Crystal  Space group  Functional  Remark  ΔEf [eV/atom]
InGaAsSb  Pmm2  GGA-PBEsol  -  -0.1
ScGaAl2N4  P3m1  SevenNet-0 (machine-learned potential)  -  -1.2
Sr2MnO4  No. 139  r²SCAN+rVV10  doubtful: it includes the strain energy of another functional's geometry  -2.9
La2ScAlO6  No. 123  rSCAN  doubtful: it includes the strain energy of another functional's geometry  -3.7
HfWNbC3  No. 156  GGA-PBEsol  doubtful: it includes the strain energy of another functional's geometry  -0.5
ScAlO3  No. 161  GGA-PBEsol  -  -3.4
Ge2GaSbTe5  No. 8  r2SCAN meta-GGA  -  -0.1
Mg3Cu3As4  No. 215  MACE-MPA-0 (machine-learned potential)  -  -0.2
TiTa5C6  No. 164  GGA-PBEsol  -  -0.7
In3GaAlSb5  No. 8  DFT-LDA  doubtful: it includes the strain energy of another functional's geometry  -0.1
SnMoSe2S2  No. 156  GGA-PBE  doubtful: it includes the strain energy of another functional's geometry  -0.3
In3PAsBi  Pm  rSCAN  doubtful: it includes the strain energy of another functional's geometry  -0.2